Calculated properties

With RPBE, we obtain for a neutral v_Cu center in Cu (27 atoms per supercell) a DOS within ~0.4 eV of E_F of 0.258 states/eV per atom.
Calculations on Cd4HgSTe4 in Imm2, #44 with PBEsol yield a mass density of 6.142 g cm⁻³, a mean nearest-neighbour distance of 2.699 angstrom, a lattice parameter along the a axis of 4.516 angstrom, a lattice parameter b of 22.59 angstrom, a lattice constant c of 6.322 angstrom and a Hg–neighbour distance averaged over the 4 closest atoms of 2.726 angstrom.
With MACE-MPA-0 (machine-learned potential), we obtain for a neutral Al_i center in Ga5AlSb6 in P3m1, #156 (36-atom simulation cell, with respect to the elemental phases) an E_f of 1.49 eV.
With r2SCAN, we obtain for Li2TaVO6 in R3, #146 (remark: doubtful: it includes the strain energy of another functional's geometry) a formation enthalpy of -2.66 eV per atom.
Calculations on TiTa2NbC4 in Cmmm, #65 with PBEsol yield a B_0 of 320 GPa.
Calculations on the (110) surface of FeCoB in Fmmm (3.6 Å film) with PBE yield a surface energy γ of 2.50 J/m².
With PET-MAD-S 1.6 (machine-learned potential), we obtain for Ta2NbTe6 in C2/m, #12 a frequency of the lowest Γ-point optical mode (negative values denote imaginary frequencies) of 42.40 cm^-1.
With LDA, we obtain for a Mg_Li center (next to 8 Li) in Li3Au in Fm-3m, #225 (1-in-24 replacement) (remark: doubtful: it includes the strain energy of another functional's geometry) a substitutional energy of -0.11 eV.